compound & space group & theory & elastic stiffness coefficient c44 [GPa] & ν_VRH \\
\hline
RhCuSn3 & I4mm & PET-OMat-S (machine-learned potential) & 4.09 & 0.423 \\